According to MS-B86bl, the rhombohedral Ru₂PtNiAl₄(112̄0) surface (R3̄m, rhombohedral) (d_slab = 10.5 Å) (remark: doubtful: it includes the strain energy of another functional's geometry) has a γ_surf of 2.00 J/m^2.
At the MS-PBEl level, orthorhombic WPd₄Au (Pmmm, orthorhombic) shows a mean density of states in a window of roughly ±0.2 eV centred on EF of 0.555 states/eV per atom.
According to PBEsol+DMFT, rhombohedral MnCo₄Ga₃ (R3̄m, rhombohedral) has a maximum PM-phase persistent d-shell moment of 3.341 μB and a largest instantaneous d-shell magnetic moment of 3.539 μB.
According to r2SCAN+D3(BJ)-ATM, bromine substituting for tellurium in tetragonal Li₂MgGeTe₄ (I4̄, tetragonal) (1-in-16 replacement) has a total magnetic moment per cell of 1 μB and a largest local magnetic moment (spin contribution) of 0.255 μB.
According to r2SCAN meta-GGA, alpha-Gd₂NCl₃ has a largest local magnetic moment (spin contribution) of 6.762 μB.
At the SevenNet-0 (machine-learned potential) level, a neutral cobalt vacancy defect (next to 2 Co and 6 Fe) in rhombohedral Fe₃Co₄ (R3m, rhombohedral) (in the cobalt-rich limit, using a cell of 28 atoms) shows a formation enthalpy of 1.47 eV.
According to DFT (PBEsol), CrPd4 (I4/m) (remark: not the ground state) has a volume per atom of 14.3 Å³/atom.
At the DFT (PBEsol) level, tetragonal Rh₂PtIn (P4/mmm, tetragonal) shows a mean density of states in a window of roughly ±0.4 eV centred on EF of 0.924 states/eV per atom.
At the r2SCAN meta-GGA level, the orthorhombic Sc₆IrAg₅(010) surface (Cmmm, orthorhombic) (d_slab = 14.3 Å) shows a nearest-neighbor distance averaged over all atoms of 2.823 angstrom, a geometric slab thickness excluding atomic radii of 11.91 angstrom and a minimum nearest-neighbour distance of 2.707 angstrom.
According to DFT (PBEsol), the (11-20) surface of InB2P2As (P3m1) (3.5 Å film) has a γ_surf of 0.48 J/m^2.
According to r2SCAN+SOC, the (001) surface of Mg5Pt6Al (Immm) (12.4 Å film) has an E_vac − EF of 4.16 eV.
According to HSE06 hybrid DFT, the orthorhombic NaCNS(010) surface (Pnma, orthorhombic) (d_slab = 10.0 Å) has an E_vac − E_VBM of 6.51 eV.
According to r2SCAN meta-GGA, Re substituting for Ta in α-Ta2C (P-3m1) (1 in 18) has a substitution energy E_sub of 1.37 eV.
At the HSE06+D3 level, indium substituting for antimony (3-fold site) in monoclinic Sb₂AsS₂ (C2/m, monoclinic) (1-in-12 replacement) shows a lattice parameter a of 10.84 angstrom, a lattice parameter b of 3.969 angstrom, a c lattice constant of 12.37 angstrom, an average nearest-neighbor distance at the 3-coordinate dopant site of 2.573 angstrom and a volume change per atom of 0.747 %.
According to MACE-MPA-0 (machine-learned potential), monoclinic Y₄Co₄InGa (C2, monoclinic) has a volume per atom of 19.3 Å³/atom.
At the DFT-LDA level, tin substituting for gallium (16-fold site) in monoclinic Y₇Ga₃N₂ (P2/m, monoclinic) (1-in-6 replacement) shows a mean density of states in a window of roughly ±0.4 eV centred on EF of 0.448 states/eV per atom.